With PBEsol with a finer k-mesh on r2SCAN+rVV10 geometries, we obtain for (0001)-oriented wurtzite-type Al0.67Sc0.33N between Ru(0001) electrodes at zero bias (8 cation planes thick, ordered alloy with zigzag chains of the rarer cation, hcp Ru strained to fit the film, abrupt single-domain model, polarized from bottom to top, with one N moved from the film's outermost layer into the electrode at the top interface, one per 83 Å², neutral cell) (remark: not checked against measurements) an energy to move that N into the electrode of 2.73 eV.